Computed values

crystal, case, functional, remark, adsorbate binding energy E_b (more negative = stronger binding) [eV]
octafluorocyclobutane adsorbed on bare Ir(111), "coverage 0.98 per nm², intact", r2SCAN+rVV10, this method missed its lab check, -0.46
SiMe2(NMe2)2 adsorbed on bare β-Ga2O3(010), molecularly adsorbed at 0.73 per nm², RPBE-D3//r2SCAN+rVV10, "not checked against measurements; the surface is metastable, as it has a lower form; at best metastable, as a reacted form is lower in r2SCAN+rVV10", -2.12
"O3 adsorbed on chlorinated rutile TiO2(110), with 2.6 terminal Cl and 2.6 bridging Cl per nm²", "coverage 0.87 per nm², intact", r2SCAN+rVV10, not checked against measurements; depends on the slab's thickness, -0.91
"NO on Ru(0001) precovered with 0.25 ML O in hcp sites, (2×2) cell", molecularly adsorbed at 0.99 per nm², r2SCAN+rVV10, not checked against measurements, -2.72
"H2 on a Si(100)-(2×1) slab whose dimers each hold one OH and one H, with all OH on the same side of the row", molecularly adsorbed at 0.85 per nm², r2SCAN+rVV10, not checked against measurements, -0.07
"SiH3(NMe2) adsorbed on hydroxylated monoclinic HfO2(-111), with 2.3 terminal OH and 2.3 bridging OH per nm²", "coverage 0.76 per nm², intact", HSE06-D3//r2SCAN+rVV10, not checked against measurements, -1.71
EtOH adsorbed on amorphous SiO2 with 4.1 Si-CH3 per nm², molecularly adsorbed at 0.69 per nm², RPBE-D3//r2SCAN+rVV10, "not checked against measurements; one small patch, and a learned potential made the glass", -0.47
bare m-ZrO2(-111) with adsorbed ClF3, molecularly adsorbed at 0.75 per nm², rev-vdW-DF2//r2SCAN+rVV10, "not checked against measurements; at best metastable, as a reacted form is lower in r2SCAN+rVV10", -1.74